transition-state theory on HSE06-D3(BJ)//r2SCAN+rVV10 gives the reaction O-H* + HfI4 → O-HfI3* + HI at a full inhibitor layer of (dimethylamino)trimethylsilane (bound by SiMe3(NMe2) + H* → SiC3H9* + C2H7N; 2.5 per nm²) on amorphous HfO2 with 6.7×10¹⁴ OH/cm² (1.19 nm² periodic slab, gas held at 10 Pa) (remark: not checked against measurements; one patch of a glass that a learned potential made; with estimated vibrations) a log10 of the net rate per site in s⁻¹, ignoring competing reactions (250 °C) of -0.7 and a log10 of the net rate per site in s⁻¹, ignoring competing reactions (350 °C) of -0.1.
r2SCAN+rVV10 gives the reaction CH3O3S* + H2 → MeSO3H + H* at a full inhibitor layer of methanesulfonic acid (bound by MeSO3H → CH3SO3* + ½ H2; 5.6 per nm²) on TiN (100), bare (A = 1.78 nm² per cell) a H-O distance at the transition state (a bond that the reaction forms) of 1.06 Å, a H-H distance at the transition state (a bond that the reaction breaks) of 1.20 Å, a O-Ti distance at the transition state (a bond that the reaction breaks, shorter of two) of 2.19 Å, a O-Ti distance at the transition state (a bond that the reaction breaks, longer of two) of 2.22 Å, a lower bound on the transition state's imaginary frequency of 904 cm-1 and a zero-point correction to the transition-state energy (relative to the separated reactants) of 0.10 eV.
rev-vdW-DF2//r2SCAN+rVV10 gives tris(cyclopentadienyl)lanthanum adsorbed on a full inhibitor layer of (dimethylamino)trimethylsilane (bound by SiMe3(NMe2) + H* → SiC3H9* + C2H7N; 2.8 per nm²), less one molecule per cell, on amorphous SiO2 with 4.1×10¹⁴ OH/cm² (A = 1.45 nm² per cell) (remark: not checked against measurements; one patch of a glass that a learned potential made; the slab has a lower form) a molecular adsorption energy (negative if bound) of -0.84 eV.